DFT results

| crystal | system | functional | remark | effective thin-film piezoelectric coefficient d$_{33}$,f (substrate-clamped, along the surface normal) [pm/V] |
|---|---|---|---|---|
| polar orthorhombic (Pca21) Hf0.5Zr0.5O2 | (001) film at +2% biaxial strain, one quasi-random Hf16Zr16O64 cell, single domain, axis 1 the long one and 3 along the polarization as counted from fluorite | DFT (LDA) | not checked against measurements | -6.19 |
| polar o-Hf$_{0.5}$Zr$_{0.5}$O$_{2}$ with 6.25% of the cations replaced by La and 1.56% of the O sites left vacant as compensation | (111) film with ε$_{xx}$ = ε$_{yy}$ = -2% in the film plane, one quasirandom Hf$_{15}$Zr$_{15}$La$_{2}$O$_{63}$ supercell, monodomain, index 1 for the long axis, index 3 for the polarization direction relative to fluorite | r2SCAN+rVV10 | not checked against measurements | -15.50 |